PdPt<sub>7</sub>Zr in Fmm2
functional: DFT (LDA)
density of states within about 0.4 eV of the Fermi level: 0.857 states/eV per atom

Hg<sub>5</sub>Se<sub>2</sub>Te<sub>4</sub>Zn in P3m1
functional: DFT-r2SCAN
energy of formation: -0.26 eV/atom

MgS<sub>3</sub>Zn<sub>2</sub> in P3m1, -0.5% biaxial strain in the (0001) plane
functional: optPBE-vdW
energy relative to the unstrained cell: 0.548 meV/atom
mean in-plane stress, positive in tension: -0.641 GPa

Ag<sub>2</sub>AuZn in P4/mmm
functional: DFT-r2SCAN
energy of formation: -0.09 eV/atom

CF<sub>2</sub>Sc<sub>2</sub> in R-3m, +1.5% biaxial strain in the (0001) plane
functional: HSE06+D3
strain normal to the (0001) plane: -0.727 %

Cr<sub>3</sub>Ti in Immm
functional: DFT-PBEsol
lowest optical phonon at the zone centre (negative if imaginary): 218.1 cm⁻¹

PtCu3 in Pm-3m, at 3 GPa
functional: EAM (force field)
lowest optical phonon at the zone centre (negative if imaginary): 148.3 cm⁻¹

Au<sub>4</sub>Ca<sub>2</sub>GaIn<sub>2</sub>Zn in C222, on the lattice of Ba2Au4ZnGaIn2
functional: SOGGA
calculated band gap: 0.00 eV

VNb4N5 in P-6m2
functional: DFT-HSE06
elastic constant C33: 898.9 GPa
elastic constant C44: 244.8 GPa
Poisson's ratio (Hill average): 0.211
longitudinal speed of sound in a polycrystal: 9.287 km/s
transverse speed of sound in a polycrystal: 5.618 km/s
elastic Debye temperature: 851.8 K

BaMgSi in Pnma
functional: LAK
calculated smallest direct gap: 0.391 eV

Al<sub>2</sub>InN<sub>3</sub> in P3m1, +2.25% biaxial strain in the (10-10) plane, other dimensions held
functional: DFT-r2SCAN
remark: without LO-TO splitting
top optical phonon: 798 cm-1

Ga<sub>2</sub>MgTi in P4/mmm, -0.8% uniaxial strain along [001]
functional: mTASK
calculated band gap: 0.00 eV

BiCl<sub>6</sub>HgRb in P312
functional: DFT-r2SCAN
mean electronic relative permittivity: 3.044
long-wavelength refractive index (mean over directions): 1.745
birefringence (extraordinary less ordinary index): -0.184

tetragonal perovskite strontium zirconium oxide
functional: DFT (LDA)
mean electronic relative permittivity: 4.674
long-wavelength refractive index (mean over directions): 2.162
birefringence (extraordinary less ordinary index): 0.032

MoSi in Cmcm
functional: HSE12
density of states within about 0.2 eV of the Fermi level: 0.211 states/eV per atom
mean Fermi velocity: 4.655 10⁵ m/s

Cu<sub>4</sub>FeS<sub>4</sub> in I-42m
functional: PET-OMat-S (machine-learned potential)
remark: without LO-TO splitting
top optical phonon: 329 cm-1

MgSe<sub>2</sub>Zn in I-42d
functional: DFT-PBEsol
longitudinal speed of sound in a polycrystal: 4.414 km/s
transverse speed of sound in a polycrystal: 2.171 km/s
elastic Debye temperature: 251.0 K

BaO<sub>6</sub>SSe in R3, +0.8% biaxial strain in the (0001) plane
functional: HSE12s
calculated band gap: 5.80 eV

Zn2Al in I4/mmm
functional: DFT-r2SCAN
lowest optical phonon at the zone centre (negative if imaginary): 109.2 cm⁻¹

Cs2AuInH6 in Cm
functional: DFT-HSE06
bulk modulus: 7 GPa

B<sub>3</sub>Ca<sub>5</sub>FO<sub>9</sub> in Cm, +0.75% uniaxial strain along [010]
functional: DFT-r2SCAN
static permittivity: 10.6

CaGa<sub>2</sub>Pt<sub>2</sub>Sc in P-3m1
functional: DFT-PBEsol
resistivity times mean free path, ρλ (in the basal plane): 9.891 10⁻¹⁶ Ω m²
resistivity times mean free path, ρλ (along c): 16.58 10⁻¹⁶ Ω m²
Poisson's ratio (Hill average): 0.328
longitudinal speed of sound in a polycrystal: 3.786 km/s
transverse speed of sound in a polycrystal: 1.915 km/s
elastic Debye temperature: 240.2 K

Ag<sub>2</sub>Al<sub>4</sub>CuIr in P3m1, -1.6% uniaxial strain along [11-20]
functional: DFT-r2SCAN
remark: without LO-TO splitting
top optical phonon: 389 cm-1

Cl<sub>6</sub>Na<sub>2</sub>PbSn in R3, -1% uniaxial strain along [0001]
functional: DFT-HSE06
calculated band gap: 4.27 eV

Nb<sub>2</sub>Sb<sub>3</sub>Ta in Imm2
functional: optB88-vdW
volume: 22.0 Å³/atom

Ca3Be2Cu2As4 in P-3m1
functional: PET-OMAD-S (machine-learned potential)
bulk modulus: 69 GPa

Br<sub>6</sub>SrTh in R-3
functional: DFT-PBEsol
shear modulus (Hill average): 5.82 GPa
Young's modulus (Hill average): 14.78 GPa
elastic constant C11: 17.19 GPa
elastic constant C12: 5.22 GPa
elastic constant C13: 8.36 GPa

Mg6SeTe5 in R3, +3% biaxial strain in the (10-10) plane
functional: DFT-PBEsol
energy relative to the unstrained cell: 9.853 meV/atom
mean in-plane stress, positive in tension: 1.682 GPa

NbS<sub>4</sub>Sc in C2/m
functional: MS-PBEl
mean electron mass: 0.44 m_e

Na4AgCl5 in R-3m
functional: DFT (LDA)
energy of formation: -1.67 eV/atom

Fr2Ga2P2O in C2/m
functional: r2SCAN+D3(BJ)
calculated band gap: 1.42 eV

S<sub>3</sub>Se<sub>2</sub>TeZn<sub>6</sub> in P3m1
functional: HISS
mean electron mass: 0.19 m_e